TaPmCa2O6 (space group Pc) / DFT-r2SCAN / promethium 5d occupation number per atom 1.2 / normalized first moment of the occupied Pm 5d projected density of states about the VBM -2.22 eV / tantalum 5d occupation number per atom 2.3 / normalized first moment of the occupied Ta 5d projected density of states about the VBM -3.15 eV / oxygen 2p occupation number per atom 5.1 / normalized first moment of the occupied O 2p projected density of states about the VBM -1.59 eV